DFT results

ZrCu2In (Pmmm); PBEsol; ν_VRH: 0.361; aggregate compressional wave velocity VP: 4.389 km/s; transverse acoustic velocity vT in polycrystalline form: 2.044 km/s; ΘD (elastic): 269.7 K